Simulation summary

When the Mg-La pair ($\mathrm{Mg_{Hf}}$–$\mathrm{La_{Hf}}$) in o-HfO$_{2}$ (space group Pca2$_{1}$, no. 29) (charge 0, spin 1/2, about C1 symmetry, nucleus: Hf with 7 O at 2.05 to 2.22 Å, 2.17 Å from the atom with the most spin) is calculated with PBEsol on HSE06 geometries (remark: the electron may be partly the host's own; the isotropic part lacks core polarization), the ¹⁷⁷Hf Fermi contact hyperfine interaction is -12.7 MHz and the dipolar ¹⁷⁷Hf hyperfine coupling constant T (A∥ = a$_{iso}$ + 2T) is 0.86 MHz.